First-principles data

formula  case  theory  remark  formation energy with Fermi level in mid gap [eV]  most stable charge with Fermi level in mid gap [e]
monoclinic As₂Se₃  Pt at an interstitial site, μi = μi(pure element) for every species  r2SCAN+rVV10 with HSE06 band edges  a lower state may be missing; not checked against measurements  0.50  0.00